Simulation summary

r²SCAN gives gamma-TeO2 (P212121) a shear modulus of 29 GPa and a Young's modulus of 65 GPa. Experiment gives TeO2 (P41212) a Young's modulus of 45 GPa. Experiment gives TeO2 (tetragonal, P41212) a shear modulus of 20.42 GPa (293 K, Hill average from single-crystal constants, ultrasonic pulse).
r²SCAN gives vanadium gallium carbide (V<sub>3</sub>GaC<sub>2</sub>) (P6<sub>3</sub>/mmc, hexagonal) a shear modulus of 151 GPa and a Young's modulus of 368 GPa.
r²SCAN predicts that the Mn-Ni compound MnNi<sub>5</sub> (Cmmm, orthorhombic) has a shear modulus of 100 GPa and a Young's modulus of 256 GPa.
r²SCAN predicts that Y3Zn2Ga9 (Immm) has a shear modulus of 46.3 GPa and a Young's modulus of 117 GPa.
r²SCAN gives silver chromium sulfide (AgCr<sub>5</sub>S<sub>8</sub>) (P2<sub>1</sub>/m, monoclinic) a shear modulus of 25.3 GPa and a Young's modulus of 67 GPa.
r²SCAN gives the Y-Zn-In compound Y<sub>3</sub>ZnIn<sub>2</sub> (P-3m1, trigonal) a shear modulus of 32 GPa and a Young's modulus of 82 GPa.
PBEsol gives the Ti-Co-Cu compound Ti<sub>3</sub>Co<sub>4</sub>Cu (R-3m, rhombohedral) a shear modulus of 35 GPa and a Young's modulus of 101 GPa.
r²SCAN predicts that Ge1 Si1 Ti1 (Cmcm, orthorhombic) has a shear modulus of 95 GPa and a Young's modulus of 227 GPa.
r²SCAN predicts that the Sc-Mn-Ir compound Sc<sub>2</sub>Mn<sub>3</sub>Ir (C2/m, monoclinic) has a shear modulus of 67 GPa and a Young's modulus of 166 GPa.
r²SCAN predicts that yttrium aluminum nitride (YAl<sub>3</sub>N<sub>4</sub>) (P-43m, cubic) has a shear modulus of 67 GPa and a Young's modulus of 179 GPa.
r2SCAN+rVV10 predicts that In4As3P (P-43m) has a shear modulus of 30 GPa and a Young's modulus of 77 GPa.
PBEsol gives the Co-Ir compound CoIr<sub>3</sub> (I4/mmm, tetragonal) a shear modulus of 208 GPa and a Young's modulus of 516.8 GPa.
r²SCAN gives Y3CoAl3 (Cmcm) a shear modulus of 44 GPa and a Young's modulus of 109 GPa.
r²SCAN gives As1 Ba4 Br5 (Immm, orthorhombic) a shear modulus of 12 GPa and a Young's modulus of 29 GPa.
r²SCAN predicts that nickel osmium oxide (NiOsO<sub>4</sub>) (Cmmm, orthorhombic) has a shear modulus of 98 GPa and a Young's modulus of 252 GPa.
r²SCAN gives K3SiTe3 (C2/m) a shear modulus of 10 GPa and a Young's modulus of 24 GPa.